Computed values

Task: estimate the r²SCAN + dilute-defect thermodynamics result for lanthanum disilicide (I41/amd) (0.2 at% Si above stoichiometry) (remark: this method missed its lab check on diffusion in compounds; a lower path may exist).
Answer: effective E_a of diffusion by the La vacancy mechanism at 300 °C, basal plane, sum of formation and migration energies 3.32 eV, effective activation energy for divacancy-mediated diffusion in the basal plane at 300 °C (formation + migration) 2.97 eV, effective activation energy for La interstitial-mediated diffusion in the basal plane at 300 °C (formation + migration) 8.97 eV and effective activation energy for Si interstitial-mediated diffusion in the basal plane at 300 °C (formation + migration) 2.95 eV